Formula; Symmetry; Functional; Remark; Result
Sc2InAlN4; Cmmm; PBEsol; doubtful; static dielectric constant ε0 44.7
L12 Pt3In; -; r2SCAN; -; "λe-ph 0.433; electron MFP at 300 K 5.472 nm"